Computed values

Crystal & System & Functional & Remark & Result \\
\hline
α-quartz SiO2(0001) with 9.7 geminal silanols per nm² & band of the Si-O stretch of OH bonded to Si (the higher in wavenumber of 2 such; one mode per cell), 1.4 nm² per periodic cell & rev-vdW-DF2 & such values missed their lab check in r2SCAN+rVV10 & ν̃_harm 922 cm^-1 \\
H/Si(110) (H-capped everywhere but the reacting site) & band of the twist of SiH2 bonded to Ge and Si (mixed with the rock of SiH3 bonded to Si; one mode per cell) at the reacting site after the step Si2H6(g) → Si2H5* + H* (at two bonded surface atoms (bare Ge and bare Ge)), 1.3 nm² per periodic cell & r²SCAN+rVV10 & the product may have lower forms & ν̃_harm 702 cm^-1; harmonic wavenumber with deuterium substituted for hydrogen 509 cm^-1 \\